Within DFT (PBEsol), LiScNCl (#160) is found to have a bulk modulus B of 72 GPa. CdHgSeTe (P3m1) was studied in DFT (PBEsol), where its bulk modulus B equals 45 GPa. Within DFT (PBEsol), molybdenum trioxide (#129) is found to have a bulk modulus B of 129 GPa. Within MACE-MPA-0+D3(BJ) (machine-learned potential), Sr<sub>4</sub>MgZnB<sub>4</sub>O<sub>12</sub> (#12) is found to have a bulk modulus B of 108 GPa. Within DFT (PBE), In<sub>2</sub>GaAl<sub>3</sub>P<sub>6</sub> (#8) is found to have a bulk modulus B of 73 GPa. Li6CuAl (P-6m2) was studied in vdW-DF-C09, where its bulk modulus B equals 27 GPa. Within SevenNet-l3i5 (machine-learned potential), CoAg (P-6m2) is found to have a bulk modulus B of 136 GPa. Within PET-OMat-S (machine-learned potential), Cs4PBr (R-3m) is found to have a bulk modulus B of 7 GPa. Mo<sub>2</sub>Se<sub>3</sub>Te (#25) was studied in SevenNet-l3i5+D3(BJ) (machine-learned potential), where its bulk modulus B equals 45 GPa. Sn<sub>5</sub>Ge<sub>3</sub>Si<sub>2</sub> (#160) was studied in PET-OMat-S (machine-learned potential), where its bulk modulus B equals 46 GPa. Within DFT (PBEsol), Sn<sub>2</sub>Si<sub>5</sub>C (#111) is found to have a bulk modulus B of 85 GPa. Within DFT-LDA, GeBiSbTe4 (R3m) is found to have a bulk modulus B of 43 GPa.